Computed values

Within r2SCAN with spin–orbit coupling + Boltzmann transport with a constant relaxation time, Cu₄LaP₃ in P4/nmm (r2SCAN structure) (remark: the same calculation in r2SCAN missed its lab check on Hall coefficients for a constant mean free path; a component's sign depends on the scattering that is assumed) is found to have an ordinary RH (B ∥ a, B → 0, 295 K) of 8.66 ×10⁻¹⁰ m³/C, an initial slope dρ_H/dB of the ordinary Hall resistivity at 295 K for B ∥ c (negative if electron-like) of -2.89 ×10⁻¹⁰ m³/C and a low-field ordinary Hall constant at 295 K, averaged over field directions (positive if hole-like) of 4.81 ×10⁻¹⁰ m³/C.

A Zn atom (bonded to 4 O; 3.54 Å from the defect) at an O vacancy holding two H (charge +2; as one H on metal and a hydroxyl; the missing O was bonded to 1 In and 3 Zn; nearest metals Zn at 1.9 Å, Zn at 1.9 Å, In at 2.4 Å, Zn at 2.5 Å and Zn at 3.0 Å) in amorphous indium zinc oxide with an atomic In:Zn ratio of 1:3 was studied in HSE06 on r2SCAN geometries (remark: such values missed their lab check; a learned potential made the glass), where its ⁶⁷Zn NMR quadrupolar coupling parameter C_Q equals -20.9 MHz.

the gas-phase ion-pair formation e⁻ + ZnCl(NSi2H6) → ZnCl⁻ + NSi2H6⁺ (rearranged) + e⁻ was studied in PBE0-D3(BJ)//ωB97X-D3(BJ) (remark: not checked against measurements), where its minimum energy thermochemically required for the reaction at 0 K equals 7.51 eV.

An ordered monolayer of the phosphonic acid C12H11O3P (R-PO(OH)2 → RPO3H* + H*, R = biphenyl-4-yl, H* on a surface anion) on bare α-Al2O3(0001) (3.41 molecules per nm², 2 per cell) was studied in rev-vdW-DF2 (remark: not checked against measurements; protons moved, so the layer isn't quite the equation's product; includes a rearrangement of the surface), where its ΔE_rxn per molecule (vs uncoated surface + gas, negative if favourable) equals -4.09 eV and its monolayer formation energy per unit area from the uncoated surface and the gas (negative if favourable) equals -13.9 eV/nm².